DFT results

According to r2SCAN+rVV10, a free-standing (110) film of 8 cation layers cut from monoclinic (P21/c) ZrO2 (with 1 H2O taken up on each face per 39 Å² cell) (remark: this method missed its lab check) has a surface energy (mean of both faces, relative to the crystal and free H2O at 0 K) of 0.9 J/m2 and an energy change from the bare film (per H2O taken up, negative if favorable) of -1.925 eV.
According to DLPNO-CCSD(T)/CBS//B3LYP-D4 plus ωB97M-V/SMD solvation, the aqueous reaction CH6O6Si4 (SMILES C[Si]12O[SiH]3O[SiH](O[SiH](O3)O1)O2) + H3PO4 → CH9O10PSi4 (SMILES C[Si]1(OP(=O)(O)O)O[SiH]2O[SiH](O)O[SiH](O2)O1) (undissociated molecules at 1 mol/L in pure water, no explicit solvent) (remark: checked against only a few measurements) has a Gibbs energy of reaction at 25 °C of -50.7 kJ/mol.
According to hybrid DFT (HSE06), near-interface Al_In plus H in an a-Al2O3/a-In3GaZn2O8 stack (0.1 Å deep in a-Al2O3, measured from interface 1) (remark: one site in one model; one charge is only metastable; includes a wider rearrangement of the stack; this method missed its lab check) has a transition level above valence band of amorphous In3GaZn2O8 (+1/-1) of 3.42 eV.
According to PBE0-D3(BJ)//ωB97X-D3(BJ), the gas-phase ion-pair formation e⁻ + AsH2Et → AsHEt⁺ + H⁻ + e⁻ (remark: not checked against measurements) has a thermochemical threshold energy at 0 K of 10.32 eV.
According to ωB97X-D3(BJ), gaseous RuEt(CO)2⁺ (singlet, cation of: dicarbonyl(ethyl)ruthenium) has a zero-point energy of 2.255 eV.
According to r2SCAN on HSE06 geometries, substitutional Mn on the Ga site in beta-gallia (charge 0, spin 2, on the Ga site with 6 O at a mean 2.00 Å, about C1 symmetry, nucleus: Mn with 6 O at 1.92 to 2.21 Å, part of the defect and with the most spin) has a net spin on the atom (in its Voronoi cell) of 3.726 electrons.
At the DFT (r2SCAN) level, wurtzite GaN doped with 8.33% Sc on the cation sites ((0001) layer biaxially strained by +2%, one quasi-random Ga44Sc4N48 structure, one polar domain) (remark: not checked against measurements) shows an elastic constant C11 of 306 GPa, an elastic constant C12 of 107 GPa, an elastic constant C13 of 96 GPa, an elastic constant C33 of 310 GPa and an elastic constant C44 of 95 GPa.
According to DFT (r2SCAN), N at an interstitial site in alpha-aluminium oxide (space group R-3c) (charge -1, atom: Al with 5 O at 1.86 to 2.04 Å and 1 N at 1.89 Å, 1.9 Å from the defect) has a Bader charge of Al (ground state) of 2.49 e and a change in the Bader charge of Al (from the perfect crystal) of -0.02 e.
According to PBEsol + Boltzmann transport with a constant mean free path, W3CoB3 (space group Cmcm) (r2SCAN-optimized geometry with lattice parameters a < b < c) (remark: the same calculation in r2SCAN missed its lab check; the mean Hall coefficient's sign depends on the scattering that is assumed) has an ordinary weak-field Hall coefficient at 295 K (negative if electron-like) (field along a) of 3.35 ×10⁻¹⁰ m³/C, an ordinary weak-field Hall coefficient at 295 K (negative if electron-like) (field along b) of 3.44 ×10⁻¹⁰ m³/C, an ordinary weak-field Hall coefficient at 295 K (negative if electron-like) (field along c) of -2.96 ×10⁻¹⁰ m³/C and an ordinary weak-field Hall coefficient at 295 K (negative if electron-like) (averaged over directions) of 1.27 ×10⁻¹⁰ m³/C.
According to r2SCAN+rVV10, the reaction PH3(g) → PH2* + H* (dissociative adsorption; PH2 goes to the Ga atom and H to the As atom) at two bonded surface atoms (bare Ga and bare As) on unpassivated clean Al0.5Ga0.5As(110) surface (cell cross-section 1.36 nm² parallel to the surface) (remark: one random arrangement of the alloy) has a P-Ga distance at the transition state (a bond that the reaction forms) of 2.37 Å, a H-As distance at the transition state (a bond that the reaction forms) of 1.74 Å, a P-H distance at the transition state (a bond that the reaction breaks) of 1.83 Å and a lower bound on the transition state's imaginary frequency of 861 cm-1.
According to HSE06 on r2SCAN geometries, S on As's site at the As core of the 30° Shockley partial in GaAs (space group F-43m) (Burgers vector 1/6⟨112⟩, line along ⟨110⟩, glide plane (111), core structure: glide set, with its core atoms paired along the line, one defect per 16.0 Å of line) (remark: the same calculation in r2SCAN missed its lab check in Si; includes the potential of a charged line, which depends on the cell) has a binding energy to the dislocation (positive if they attract, Fermi level 0.12 eV above the valence band) of 0.10 eV and a binding energy to the dislocation (positive if they attract, Fermi level 0.93 eV above the valence band) of 1.31 eV.
At the PBE0-D3(BJ)//ωB97X-D3(BJ) level, the gas-phase dissociative ionization e⁻ + SiHMe3 → SiHMe2⁺ + CH3 + 2 e⁻ (remark: not checked against measurements) shows a thermochemical threshold energy at 0 K of 10.51 eV.